| formula | symmetry | method | result |
|---|---|---|---|
| La₃ON₂ | Immm | DFT-r2SCAN | electrons per atom (filled shells, La 5d) 1.5; band centre from the Fermi level (filled shells, La 5d) -2.84 eV; electrons per atom (filled shells, La 4f) 0.2; band centre from the Fermi level (filled shells, La 4f) -2.66 eV; electrons per atom (filled shells, O 2p) 4.8; band centre from the Fermi level (filled shells, O 2p) -4.73 eV |
| C16H14O6 | P-1 | r2SCAN+rVV10 | electrons per atom (filled shells, C 2p) 2.6; band centre from the valence band top (filled shells, C 2p) -5.57 eV; electrons per atom (filled shells, H 1s) 0.6; band centre from the valence band top (filled shells, H 1s) -5.81 eV; electrons per atom (filled shells, O 2p) 4.4; band centre from the valence band top (filled shells, O 2p) -4.53 eV |
| Ru₅NiY₆ | Cmmm | DFT-r2SCAN | electrons per atom (filled shells, Y 4d) 2.1; band centre from the Fermi level (filled shells, Y 4d) -1.84 eV; electrons per atom (filled shells, Ni 3d) 8.9; band centre from the Fermi level (filled shells, Ni 3d) -1.68 eV; electrons per atom (filled shells, Ru 4d) 7.5; band centre from the Fermi level (filled shells, Ru 4d) -1.46 eV |
| InTb₃S₆ | Pnnm | DFT-r2SCAN | electrons per atom (filled shells, Tb 5d) 1.8; electrons per atom (filled shells, In 5s) 0.9; band centre from the valence band top (filled shells, In 5s) -6.25 eV; electrons per atom (filled shells, In 5p) 1.6; electrons per atom (filled shells, S 3p) 4.7; band centre from the valence band top (filled shells, S 3p) -2.28 eV |
| Sn₃Pd₄LaSr₂ | P4̄m2 | DFT-r2SCAN | electrons per atom (filled shells, Sn 5s) 1.5; band centre from the Fermi level (filled shells, Sn 5s) -7.54 eV; electrons per atom (filled shells, Sn 5p) 3.1; band centre from the Fermi level (filled shells, Sn 5p) -2.48 eV |
| NiBiTeO₆ | P3̄1c | r2SCAN+U | electrons per atom (filled shells, Te 5s) 0.7; band centre from the Fermi level (filled shells, Te 5s) -9.99 eV; electrons per atom (filled shells, Te 5p) 1.2; band centre from the Fermi level (filled shells, Te 5p) -5.94 eV; electrons per atom (filled shells, O 2p) 5.0; band centre from the Fermi level (filled shells, O 2p) -3.27 eV |
| Y2Ni3AlGe4 | P-4m2 | DFT-r2SCAN | electrons per atom (filled shells, Ge 4s) 1.3; band centre from the Fermi level (filled shells, Ge 4s) -9.40 eV; electrons per atom (filled shells, Ge 4p) 3.1; band centre from the Fermi level (filled shells, Ge 4p) -3.78 eV |
| K3Cd2OsO6 | C2/m | DFT-r2SCAN | electrons per atom (filled shells, O 2p) 5.1; band centre from the valence band top (filled shells, O 2p) -3.10 eV |
| TlPdEr | P6̄2m | DFT-r2SCAN | electrons per atom (filled shells, Er 5d) 2.0; band centre from the Fermi level (filled shells, Er 5d) -2.48 eV; electrons per atom (filled shells, Pd 4d) 9.3; band centre from the Fermi level (filled shells, Pd 4d) -3.26 eV; electrons per atom (filled shells, Tl 6s) 1.3; band centre from the Fermi level (filled shells, Tl 6s) -7.09 eV |
| In₂AuY | P4/mmm | DFT-r2SCAN | electrons per atom (filled shells, In 5p) 2.1; band centre from the Fermi level (filled shells, In 5p) -2.98 eV |
| HfSnF6 | C2/m | DFT-r2SCAN | electrons per atom (filled shells, F 2p) 5.6; band centre from the valence band top (filled shells, F 2p) -3.91 eV |
| Mo₂Nb₄Ti₃ | C2/m | DFT-r2SCAN | electrons per atom (filled shells, Ti 3d) 2.8; band centre from the Fermi level (filled shells, Ti 3d) -1.45 eV; electrons per atom (filled shells, Nb 4d) 4.4; band centre from the Fermi level (filled shells, Nb 4d) -1.73 eV; electrons per atom (filled shells, Mo 4d) 5.4; band centre from the Fermi level (filled shells, Mo 4d) -1.96 eV |
| In₇Pt₄Ca₃ | C2/m | DFT-r2SCAN | electrons per atom (filled shells, Pt 5d) 9.2; band centre from the Fermi level (filled shells, Pt 5d) -3.23 eV; electrons per atom (filled shells, In 5s) 1.2; band centre from the Fermi level (filled shells, In 5s) -5.84 eV; electrons per atom (filled shells, In 5p) 2.3; band centre from the Fermi level (filled shells, In 5p) -3.22 eV |
| Na₃CuCO₇P | P2₁/m | r2SCAN+U | electrons per atom (filled shells, Cu 3d) 9.2; band centre from the valence band top (filled shells, Cu 3d) -3.06 eV; electrons per atom (filled shells, C 2p) 1.4; band centre from the valence band top (filled shells, C 2p) -5.97 eV; electrons per atom (filled shells, P 3p) 1.1; band centre from the valence band top (filled shells, P 3p) -5.02 eV |
| C8H7Cl4N2O2 | P21/m | r2SCAN+rVV10 | electrons per atom (filled shells, C 2p) 2.4; band centre from the Fermi level (filled shells, C 2p) -6.51 eV; electrons per atom (filled shells, H 1s) 0.5; band centre from the Fermi level (filled shells, H 1s) -8.16 eV; electrons per atom (filled shells, O 2p) 4.7; band centre from the Fermi level (filled shells, O 2p) -4.48 eV |
| GaCoSc | P6̄2m | DFT-r2SCAN | electrons per atom (filled shells, Sc 3d) 1.9; band centre from the Fermi level (filled shells, Sc 3d) -1.90 eV; electrons per atom (filled shells, Co 3d) 7.9; band centre from the Fermi level (filled shells, Co 3d) -1.75 eV; electrons per atom (filled shells, Ga 4s) 1.2; band centre from the Fermi level (filled shells, Ga 4s) -6.66 eV |